compound	symmetry	system	theory	computed Eg [eV]
CoAuSn4 intermetallic	-	(10-10) thin film, ~8 Å slab cut parallel to {211} of the cubic parent structure, with Sb occupying the outermost Sn sites	PBEsol	0.00
VIrCoAl intermetallic	F-43m	(110) facet, film 4.2 angstroms in thickness	PBEsol+DMFT	0.00
Mg2BN2Br	C2/c	(010) facet, film 9.9 angstroms in thickness	HSE06	3.47
Ta2CrSe6	C2/m	sheet, 2 layers	HSE06	0.00